Simulation summary

Ga5AlAs6 (R3) by PBEsol => computed widest gap in the density of states around E<sub>F</sub> 0.425 eV, computed HOMO-LUMO energy gap ΔE<sub>HL</sub> 0.425 eV
Sc2CSe (R3m), (11-20) surface, 9.5 Å film by PBE => avg. NN distance r<sub>NN</sub> 2.215 Å, slab thickness d between the centres of the outermost atoms 8.579 Å, shortest interatomic distance d<sub>min</sub> 1.984 Å
Ga2AlAs3 (P3m1), (11-20) surface, 8.0 Å film by LDA => E<sub>vac</sub> − E<sub>CBM</sub> 4.2 eV
CaPbTe<sub>2</sub> (#123), neutral Pb-on-Ca antisite, supercell of 32 atoms by PBE => avg. 1NN radial relaxation around the defect (+ outward, − inward) 0.042 Å, maximum host-atom displacement 0.043 Å
ScCu<sub>2</sub>InO<sub>4</sub> (#164), neutral Cu vacancy, supercell of 32 atoms by HSEsol (remark: doubtful) => total spin moment m<sub>s</sub> of the cell 1 Bohr magnetons, maximum site-projected spin moment 0.176 Bohr magnetons
Mg2Cd2HgTe2Se3 (P1) by WC (remark: doubtful: it includes the strain energy of another functional's geometry) => E<sub>form</sub> -0.6 eV/atom
Pd2GeSi (Pmn21) by MACE-MPA-0 (machine-learned potential) => mean atomic volume 16 Å^3/atom
Y2BiSbO7 (Imma) by PW91 => E<sub>form</sub> -2.4 eV/atom
LiLaTi<sub>2</sub>O<sub>6</sub> (#25), Nb substituting for Ti, 1 out of 8 by r²SCAN+D3(BJ) (remark: doubtful: it includes the strain energy of another functional's geometry) => ΔE<sub>sub</sub> 1.7 eV
TaN (P-62m), (10-10) surface, 7.5 Å film by PET-OMat-S (machine-learned potential) => surface formation energy 2.1 J m-2
SiGe (Iba2), (100) surface, 6.8 Å film, hydrogen-capped by PBEsol => E<sub>vac</sub> − E<sub>CBM</sub> 3.7 eV
CaCl2 (Fm-3m), (110) surface, 9.4 Å film by HSEsol => computed bandgap 5.8 eV [observed: bulk CaCl2 (Pnnm): band gap 10.5 eV (single crystal, XPS and quantum yield)]
Ta<sub>3</sub>AlCN<sub>3</sub> (#25) by MACE-MPA-0 (machine-learned potential) => mean atomic volume 11 Å^3/atom
NbMoAs<sub>4</sub> (#12), (100)-oriented surface, 16.8 Å thick by PET-OMat-S (machine-learned potential) => surface formation energy 0.2 J m-2
BaCl<sub>2</sub>, (110) film, thickness ≈ 10 Å, Ca substituted for the outermost Ba by PBE => computed direct gap E<sub>g</sub>,dir 4.382 eV
monoclinic HfO<sub>2</sub> (#14) by LDA (remark: doubtful: it includes the strain energy of another functional's geometry) => E<sub>form</sub> -3.9 eV/atom [observed: formation enthalpy -1113 kJ/mol (monoclinic, 298 K)]
HgZn<sub>3</sub>Te<sub>2</sub>Se<sub>2</sub> (#8) by Stillinger-Weber (force field) => mean atomic volume 27 Å^3/atom
Cs<sub>4</sub>SnGeI<sub>11</sub>Cl (#8) by r2SCAN (remark: doubtful: the gap is so narrow that the bands may be inverted) => hole effective mass m<sub>h</sub>* harmonically averaged over directions 0.942 mₑ
ScLaBiFeO<sub>6</sub> (#146) by PBEsol (remark: not the ground state) => elastic stiffness c44 53.51 GPa, highest Γ-point phonon frequency of the simulation cell 656.5 cm^-1, maximum site-projected spin moment 3.670 Bohr magnetons, Voigt-Reuss-Hill Poisson ratio ν<sub>VRH</sub> 0.293, polycrystalline P-wave velocity 5.273 km/s, transverse sound velocity v<sub>t</sub> of the polycrystalline aggregate 2.851 km/s
Hf<sub>6</sub>O (#163), C substituting for O, 1 out of 6 by r2SCAN => DOS near E<sub>F</sub> (about ±0.4 eV) 0.522 states/eV per atom
Ga<sub>4</sub>P<sub>3</sub>N (#8) by PBEsol (remark: doubtful: it relaxed to a cell whose proportions differ from the given one's by over 8%) => E<sub>form</sub> -0.2 eV/atom
SrHfSbBi (#160), (11-20)-oriented surface, 4.3 Å thick by PET-MAD-S 1.6 (machine-learned potential) => surface formation energy 0.6 J m-2
L10 FePd, (110)-oriented surface, 7.7 Å thick by PBE => surface formation energy 1.8 J m-2
HfZrGe2O8 (I-4), P substituting for O (site 1 of 2), 1 in 16 by PBE+rVV10L (remark: doubtful: it includes the strain energy of another functional's geometry) => ΔE<sub>sub</sub> 6.6 eV
Sn3PtSe8 (C2/m), sheet, 1 layer by rev-vdW-DF2 => computed direct gap E<sub>g</sub>,dir 0.848 eV
CoCuAl<sub>2</sub> (#26) by vdW-DF-C09 (remark: doubtful: it includes the strain energy of another functional's geometry) => E<sub>form</sub> -0.3 eV/atom
monoclinic InGaO<sub>3</sub> (#12) by PBE => unit-cell parameter a 13.21 Å, cell length b 3.264 Å, c 6.086 Å
cubic perovskite SrTiO<sub>3</sub>, neutral Ti-on-Sr antisite, supercell of 35 atoms by PBEsol (remark: doubtful: the moment doesn't fit the electron count, so bands are partly filled on this k-mesh) => computed widest gap in the density of states around E<sub>F</sub> 1.831 eV, computed HOMO-LUMO energy gap ΔE<sub>HL</sub> 0.000 eV [observed: undoped SrTiO3 (cubic perovskite, Pm-3m): band gap 3.2 eV]
SeS<sub>3</sub> (#229) by rev-vdW-DF2 (remark: doubtful: the cell and its end members may not have kept one structure) => mixing enthalpy (reference states: Se and S, both in space group Pm-3m) 6.374 meV atom⁻¹
HfZrSiGeO<sub>8</sub> (#82) by PBE => mean atomic volume 10 Å^3/atom
MoVS4 (P-6m2), W substituting for Mo, 1 in 4 by vdW-DF => DOS near E<sub>F</sub> (about ±0.4 eV) 0.288 states/eV per atom, spin polarisation near the Fermi level -19.28 %, total spin moment m<sub>s</sub> of the cell 2.78 Bohr magnetons, maximum site-projected spin moment 0.675 Bohr magnetons
TaWS<sub>4</sub> (#187), Cl substituting for S (next to 3 Ta), dopant: Cl, 6.25% by r2SCAN => DOS near E<sub>F</sub> (about ±0.4 eV) 0.238 states/eV per atom